Computed values

crystal	method	remark	result	observed
Sc5Si3(10-10) on hexagonal Si3N4(10-10)	r²SCAN+rVV10	this method failed a lab check: work of separation	work of separation 3.85 J/m^2	-
YB12(110) on Te(10-10)	r²SCAN+rVV10	this method failed a lab check: work of separation	work of separation 1.48 J/m^2	-
Hf3Ge(100) on CaWO4(001)	r²SCAN+rVV10	this method failed a lab check: work of separation	work of separation 2.21 J/m^2	-
NbSe3(001) on Hf3Si2(110)	r²SCAN+rVV10	-	work of separation 3.68 J/m^2; shortest nearest-neighbour distance across the interface 2.59 angstrom; contact potential 0.36 eV	-
Co2AlSi2(01-11) on Ba2In2O5(100)	r²SCAN+rVV10	this method failed a lab check: work of separation	work of separation 2.42 J/m^2	-
SnO(001) on InGaP2(100) [zincblende (110)]	r²SCAN+rVV10	-	work of separation 0.51 J/m^2; shortest nearest-neighbour distance across the interface 2.94 angstrom; interfacial dipole -0.87 eV	-
Pr(0001) on CaZnF4(112)	r²SCAN+rVV10	this method failed a lab check: work of separation	work of separation 1.71 J/m^2	-
Pb3O4(100) on Sc2O3(100)	r²SCAN+rVV10	-	work of separation 1.44 J/m^2; shortest nearest-neighbour distance across the interface 2.07 angstrom; interfacial dipole 0.14 eV	-
SnSe(010) (Cmcm) on LiRhO2(10-14)	r²SCAN+rVV10	-	work of separation 1.26 J/m^2; shortest nearest-neighbour distance across the interface 2.30 angstrom; interfacial dipole -0.16 eV	-
Nb(110) in contact with sinoite-structured Si2N2O(110)	r²SCAN+rVV10	this method failed its lab check	work of separation 2.66 J/m^2; work of adhesion (lesser of the work of separation and twice the metal surface energy) 2.66 J/m^2; Young contact angle θ_Y 86 degrees	-
TiIr3(100) on SrRuO3(010)	r²SCAN+rVV10	-	work of separation 4.86 J/m^2; shortest nearest-neighbour distance across the interface 1.88 angstrom; contact potential 0.28 eV	-
Sn(100) in contact with SiO2(100) (rutile type)	r²SCAN+rVV10	this method failed a lab check: a work of adhesion's change between two substrates	work of separation 0.27 J/m^2; work of adhesion (lesser of the work of separation and twice the metal surface energy) 0.27 J/m^2; Young contact angle θ_Y 124 degrees	Sn on SiO2: work of adhesion = 0.253 J/m² (505 K, liquid metal, in ultrahigh vacuum, sessile drop)
cubic ZnS(110) on NbRuSb(110)	r²SCAN+rVV10	-	work of separation 1.29 J/m^2; shortest nearest-neighbour distance across the interface 2.42 angstrom; interfacial dipole 0.38 eV	-
Pm-3m PbTiO3(100) on Pnma CaSnO3(010)	r²SCAN+rVV10	-	work of separation 2.91 J/m^2; shortest nearest-neighbour distance across the interface 1.93 angstrom; interfacial dipole 1.52 eV	-
InP(110) on cubic GeTe(110)	r²SCAN+rVV10	-	work of separation 0.85 J/m^2; shortest nearest-neighbour distance across the interface 2.57 angstrom; interfacial dipole -0.17 eV	-
WS2(0001) on PbS(111)	r²SCAN+rVV10	-	work of separation 0.24 J/m^2; shortest nearest-neighbour distance across the interface 3.29 angstrom; interfacial dipole 0.26 eV	-